We ran r2SCAN on Ca2Rh3IrSi4 [P-4m2] and found that its mean Ca Bader volume is 12.6 Å³, its mean Rh Bader volume is 21.5 Å³, its mean Ir Bader volume is 23.5 Å³ and its mean Si Bader volume is 13.3 Å³.
We ran r2SCAN on ScAu8Al2 [C2/m] and found that its mean Sc Bader volume is 10.2 Å³, its mean Au Bader volume is 20.5 Å³ and its mean Al Bader volume is 6.8 Å³.
When inverse Heusler Fe2RhSi is calculated with r2SCAN, the mean Fe Bader volume is 10.3 Å³, the mean Rh Bader volume is 15.8 Å³ and the mean Si Bader volume is 11.5 Å³.
We ran r2SCAN on Pd3In [Pm-3m] and found that its mean Pd Bader volume is 16.4 Å³ and its mean In Bader volume is 14.6 Å³.
When PrV2Al20 [Fd-3m] is calculated with r2SCAN, the mean Pr Bader volume is 20.2 Å³, the mean V Bader volume is 14.8 Å³ and the mean Al Bader volume is 16.4 Å³.
When Cr3Fe [P2/m] is calculated with r2SCAN, the mean Cr Bader volume is 12.0 Å³ and the mean Fe Bader volume is 13.3 Å³.
We ran r2SCAN on Cu10Hg3Zn2Sn5S20 [C2] and found that its mean Cu Bader volume is 14.0 Å³, its mean Hg Bader volume is 24.0 Å³, its mean Zn Bader volume is 13.4 Å³, its mean Sn Bader volume is 18.9 Å³ and its mean S Bader volume is 24.8 Å³.
When Cs3Rb3CdI8 [R-3m] is calculated with r²SCAN+rVV10, the mean Cs Bader volume is 41.0 Å³, the mean Rb Bader volume is 30.4 Å³, the mean Cd Bader volume is 19.5 Å³ and the mean I Bader volume is 57.8 Å³.
We ran r2SCAN on NaY(PO4)F [C2/m] and found that its mean Na Bader volume is 8.6 Å³, its mean Y Bader volume is 11.8 Å³, its mean P Bader volume is 2.7 Å³, its mean O Bader volume is 14.9 Å³ and its mean F Bader volume is 13.6 Å³.
When Ca2RuPt3Si4 [P-4m2] is calculated with r2SCAN, the mean Ca Bader volume is 12.7 Å³, the mean Ru Bader volume is 19.8 Å³, the mean Pt Bader volume is 25.3 Å³ and the mean Si Bader volume is 12.5 Å³.
We ran r²SCAN+rVV10 on Tl4BiSc3Te8 [R-3m] and found that its mean Tl Bader volume is 31.4 Å³, its mean Bi Bader volume is 25.4 Å³, its mean Sc Bader volume is 12.2 Å³ and its mean Te Bader volume is 40.8 Å³.
We ran r²SCAN+rVV10 on BaSr5Po6 [C2/m] and found that its mean Ba Bader volume is 29.2 Å³, its mean Sr Bader volume is 21.5 Å³ and its mean Po Bader volume is 58.2 Å³.
We ran r²SCAN+rVV10 on RbIn5Br6 [C2/m] and found that its mean Rb Bader volume is 28.8 Å³, its mean In Bader volume is 31.9 Å³ and its mean Br Bader volume is 40.5 Å³.
We ran r2SCAN on BaBi(BF4)F6 [Pnma] and found that its mean Ba Bader volume is 23.4 Å³, its mean Bi Bader volume is 11.7 Å³, its mean B Bader volume is 1.0 Å³ and its mean F Bader volume is 16.6 Å³.
When CaSeO4 [P2_1/c] is calculated with r2SCAN, the mean Ca Bader volume is 12.2 Å³, the mean Se Bader volume is 8.0 Å³ and the mean O Bader volume is 16.3 Å³.
We ran r2SCAN on Cu3Zn4Al [C2/m] and found that its mean Cu Bader volume is 14.3 Å³, its mean Zn Bader volume is 13.0 Å³ and its mean Al Bader volume is 8.4 Å³.
When Sn6SbAs2Te3 [C2/m] is calculated with r²SCAN+rVV10, the mean Sn Bader volume is 24.2 Å³, the mean Sb Bader volume is 31.7 Å³, the mean As Bader volume is 27.1 Å³ and the mean Te Bader volume is 35.0 Å³.
When K2La(NO3)5·2H2O [Fdd2] is calculated with r2SCAN, the mean K Bader volume is 20.5 Å³, the mean La Bader volume is 17.3 Å³, the mean N Bader volume is 5.8 Å³, the mean H Bader volume is 1.9 Å³ and the mean O Bader volume is 15.6 Å³.
When La3Rh7Sb4 [C2/m] is calculated with r2SCAN, the mean La Bader volume is 20.4 Å³, the mean Rh Bader volume is 19.5 Å³ and the mean Sb Bader volume is 21.6 Å³.
We ran r2SCAN on Ca5In2Si2 [Cmce] and found that its mean Ca Bader volume is 15.8 Å³, its mean In Bader volume is 49.4 Å³ and its mean Si Bader volume is 37.6 Å³.
We ran r2SCAN on Y2ZnAl [Fm-3m] and found that its mean Y Bader volume is 17.7 Å³, its mean Zn Bader volume is 25.8 Å³ and its mean Al Bader volume is 31.4 Å³.
We ran r2SCAN on Pd2TiIn [P6_3/mmc] and found that its mean Pd Bader volume is 19.6 Å³, its mean Ti Bader volume is 11.1 Å³ and its mean In Bader volume is 18.8 Å³.
We ran r2SCAN on Co3Ir [Pm-3m] and found that its mean Co Bader volume is 10.4 Å³ and its mean Ir Bader volume is 17.1 Å³.
We ran r²SCAN+rVV10 on Sb16Te3 [R-3m] and found that its mean Sb Bader volume is 30.3 Å³ and its mean Te Bader volume is 35.5 Å³.
When Li3MnSbO6 [C2] is calculated with r²SCAN+U, the mean Li Bader volume is 3.0 Å³, the mean Mn Bader volume is 6.7 Å³, the mean Sb Bader volume is 8.9 Å³ and the mean O Bader volume is 14.1 Å³.
When Ni2IrPt2 [R-3m] is calculated with r2SCAN, the mean Ni Bader volume is 10.5 Å³, the mean Ir Bader volume is 15.4 Å³ and the mean Pt Bader volume is 15.6 Å³.
When Tl2MnSiS4 [C2/c] is calculated with r²SCAN+rVV10, the mean Tl Bader volume is 29.9 Å³, the mean Mn Bader volume is 13.7 Å³, the mean Si Bader volume is 5.5 Å³ and the mean S Bader volume is 30.3 Å³.
We ran r2SCAN on MgMnRu2C [P4/mmm] and found that its mean Mg Bader volume is 5.4 Å³, its mean Mn Bader volume is 12.2 Å³, its mean Ru Bader volume is 19.4 Å³ and its mean C Bader volume is 8.4 Å³.
We ran r2SCAN on CaCoC [P21/c] and found that its mean Ca Bader volume is 13.5 Å³, its mean Co Bader volume is 15.2 Å³ and its mean C Bader volume is 14.2 Å³.
When Cs5Pt2At [I4/mcm] is calculated with r2SCAN, the mean Cs Bader volume is 40.4 Å³, the mean Pt Bader volume is 43.6 Å³ and the mean At Bader volume is 69.5 Å³.
We ran r2SCAN on Ca5Au4 [P2_1/c] and found that its mean Ca Bader volume is 15.1 Å³ and its mean Au Bader volume is 40.0 Å³.
We ran r2SCAN on Ti2Au8Zn [C2/m] and found that its mean Ti Bader volume is 9.7 Å³, its mean Au Bader volume is 19.6 Å³ and its mean Zn Bader volume is 11.7 Å³.